Calculations on V_O defect in amorphous In-Ga-Zn oxide, In/Ga/Zn = 4/1/1 with HSE06 (relaxed in HSE06) + transition-state theory with r2SCAN prefactors (remark: a learned potential made the glass; not checked against measurements) yield a sample-to-sample standard deviation of the diffusion activation energy, charge +2, 100–400 °C of 0.28 eV.
Calculations on the reaction Al(CH3)3(g) → Al(CH3)2* + CH3* (dissociative adsorption; Al(CH3)2 goes to the As atom and CH3 to the Ga atom) at the two atoms of one dimer (bare Ga and bare As) on clean GaAs(001)-c(4×4)α (the dimer is the middle one of its block, 1.28 nm² cell) with transition-state theory on r2SCAN+rVV10 (remark: this method missed its lab check on barriers) yield a base-10 logarithm of the per-site rate (s⁻¹, per free site) of barrier crossing from the gas at 1 Torr and 550 °C of 4.6 and a base-10 logarithm of the per-site rate (s⁻¹, per free site) of barrier crossing from the gas at 1 Torr and 700 °C of 3.9.
With DFT (r2SCAN), we obtain for a pair made of a N vacancy and Ga-site Cd in wurtzite GaN (P6_3mc) (spin magnetic moments of 1 and 0 μB in charge states +1 and 0, respectively) (remark: one charge is never the lowest (negative U); such barriers missed their lab check, and real ones can be far lower) a classical e⁻ capture barrier (CCD curve crossing, q_initial = +1) of 0.71 eV and a classical barrier for hole capture at charge state 0 (configuration-coordinate diagram) of 0.13 eV.
With HSEsol, we obtain for Ag on Ga's site in InGaZnO4 (P2/m) (with its cations ordered, in its lowest form at each charge) (remark: not checked against measurements) a relaxation volume of the defect with charge +1, electron chemical potential at the VBM of 7.8 Å³ and a relaxation volume in charge state +1 with the Fermi level at the conduction band minimum of 11.4 Å³.
Calculations on an N atom (bonded to 2 C) of intact adsorbed 1,2,4-triazole on amorphous Al2O3 surface at a coverage of 7.2 OH per nm² (areal coverage of 0.90 per square nanometer) with r2SCAN ΔSCF on r2SCAN+rVV10 geometries (remark: one small patch, and a learned potential made the glass; the surface is metastable, as it has a lower form) yield a N 1s BE (vs. E_vac of the adsorbate-free surface, one-point calibration to experiment) of 404.86 eV.
Calculations on the bond scission of adsorbed BH2N(CH3)2 that gives BHN(CH3)2* and H* on tungsten (110) with RPBE//rev-vdW-DF2 yield an Ea from the adsorbed reactant of 0.39 eV and a TS energy vs. gas-phase reactant of -1.20 eV.
Calculations on extra H atom at an interstitial site near the amorphous HfO2/amorphous InGaZnO4 interface (5.4 Å into the amorphous InGaZnO4 from interface 2, bonded to 1 O at charge +1, bonded to 1 O at charge -1, Fermi level at the VBM of amorphous InGaZnO4, against H2 molecules) with hybrid DFT (HSE06) (remark: one site in one model; its depth differs with its charge; not checked against measurements) yield a ΔHf (q = +1) of -3.58 eV.
With HSE06 on r2SCAN+rVV10 geometries, we obtain for the MoS2/Al2Se3 heterobilayer with polar α-In2Se3-type Al2Se3 (2×2/√3×√3 stacking, 30° rotation, mismatch taken up by the polar layer, its dipole and fourfold-coordinated side facing MoS2) (remark: not checked against measurements) a conduction band minimum of MoS2 relative to the vacuum level below the polar layer of -6.161 eV.
With DFT-LDA, we obtain for wurtzite AlN with Ti on 2.08% of the cation sites and C on 2.08% of the anion sites (stress-free, one quasi-random Al47TiCN47 cell) (remark: the same calculation in r2SCAN+rVV10 missed its lab check) a k_t² of 8.1 %.
Calculations on an O atom (neighbours In at 2.13 Å (which has 5 O), In at 2.16 Å (6 O), In at 2.22 Å (5 O), In at 2.31 Å (6 O)) in non-crystalline In-Ga oxide of metal composition In:Ga = 3:1 (non-defective cell, melt-quench realization 3) with DFT (r2SCAN) (remark: not checked against measurements; a learned potential made the glass) yield an initial-state ΔBE(O 1s) vs. the O mean in the defect-free film of 0.52 eV.
Calculations on (2,4-dimethylpentadienyl)(ethylcyclopentadienyl)ruthenium adsorbed on a full inhibitor layer of 3-hexyne (bound by hexyne → C6H9* + ½ H2; 2.8 per nm²) on TiN(100) (clean surface) (1.78 nm² supercell) with rev-vdW-DF2//r2SCAN+rVV10 (remark: not checked against measurements) yield an energy of molecular adsorption, with negative values meaning bound of -0.74 eV.
Calculations on an O atom (bonded to 3 In and 1 Zn; 3.30 Å from the defect) at interstitial H (charge +1; as a hydroxyl; nearest metals In at 2.6 Å, In at 2.7 Å, In at 2.8 Å, Ga at 2.8 Å and In at 2.9 Å) in a-In–Ga–Zn–O with cation ratio In:Ga:Zn = 3:1:2 with DFT (r2SCAN) (remark: such values missed their lab check; a learned potential made the glass) yield a ¹⁷O quadrupolar coupling constant C_Q of -1.05 MHz and an electric field gradient asymmetry parameter of 0.43.